crystal; space group; method; result
Fr2BaZn3F12; #166; HSE06; "max abs(m) in Zn atomic spheres 0.21 μB; max abs(m) in F atomic spheres 0.15 μB"
Ba3YFe2O9; #156; HSE06; "max abs(m) in Fe atomic spheres 3.89 μB; max abs(m) in O atomic spheres 0.13 μB"
MgFeTeO6; #149; HSE06; "max abs(m) in Fe atomic spheres 3.34 μB; max abs(m) in O atomic spheres 0.13 μB"
Sr2CuPdO5; Cmc21; HSE06; "max abs(m) in Cu atomic spheres 0.65 μB; max abs(m) in O atomic spheres 0.13 μB"